Calculated properties

monoclinic In₂SbTe₂ in Cm, No. 8
functional: r2SCAN+rVV10
ΔE_f: -0.32 eV per atom

triclinic CuZnV₂O₆ in P1, No. 1
functional: r2SCAN+U
remark: the magnetic order is undecided
total magnetic moment per atom: 0.00 Bohr magnetons per atom

monoclinic Ti₂TaC in C2/m, No. 12
functional: r²SCAN
calculated density: 8.18 g/cm^3
energy relative to the most stable decomposition products: 80 meV per atom
cohesion energy: 6.72 eV per atom
total DOS at the Fermi energy: 0.79 per eV per atom

monoclinic Ba₂Mg₃O₅ in C2/m, No. 12
functional: r²SCAN
theoretical lowest direct bandgap: 4.02 eV